DFT results

An ultrathin sheet of ordered Sn<sub>0.5</sub>Ge<sub>0.5</sub>Se (biaxial in-plane strain ε = +1.2%) was studied in rev-vdW-DF2, where its m<sub>h</sub>* (harmonic average over directions) equals 0.310 m_e, its strain energy per atom equals 1.867 meV/atom and its mean in-plane 2D stress (positive = tensile) equals 1.094 N/m.